DFT results

[LAK on r²SCAN geometries] amorphous InGaZnO4 (cooled at 3 K/ps), Ga atom (bonded to 5 O; 3.76 Å from the defect) at an O vacancy holding two H (charge 0; as two H on metals; the missing O was bonded to 2 In and 1 Ga; nearest metals Ga at 1.9 Å, In at 2.0 Å, In at 2.5 Å, Zn at 3.1 Å and Ga at 3.4 Å) (remark: such values missed their lab check; a learned potential made the glass): ⁷¹Ga quadrupolar coupling constant C_Q = 19.6 MHz